{"formula": "amorphous GaZnO_x (Ga/Zn = 2/1)", "case": "quenched structure 7, no defects", "xc": "LAK ΔSCF on r2SCAN geometries", "remark": "such values missed their lab check; a learned potential made the glass", "Δ[EB(O 1s) − EB(Ga 2p)] (mean binding energies, relative to crystalline β-Ga₂O₃) [eV]": -0.01, "shift in mean XPS binding energy difference (O 1s − Zn 2p), referenced to crystalline ZnO [eV]": 0.14}
{"formula": "amorphous indium gallium zinc oxide with an atomic ratio of In:Ga:Zn = 1:3:2", "case": "defectless", "xc": "r2SCAN ΔSCF", "remark": "such values missed their lab check; a learned potential made the glass", "change in the average O 1s minus Ga 2p core-level binding-energy separation with respect to crystalline β-Ga₂O₃, mean over 8 quenched samples [eV]": -0.17, "change in the average O 1s minus Ga 2p core-level binding-energy separation with respect to crystalline β-Ga₂O₃, lowest value among 8 quenched samples [eV]": -0.27, "shift of the mean BE(O 1s) − BE(Ga 2p) versus crystalline β-Ga₂O₃, maximum over 8 quenched samples [eV]": -0.09, "1-sigma scatter of the change in the average XPS binding energy difference O 1s − Ga 2p (8 quenched samples) [eV]": 0.07, "average over 8 quenched samples of the change in the mean O 1s less In 3d binding-energy difference relative to crystalline In₂O₃ [eV]": 0.26, "change in the average core-level binding-energy difference O 1s minus In 3d from crystalline In₂O₃, minimum among 8 quenched samples [eV]": 0.05}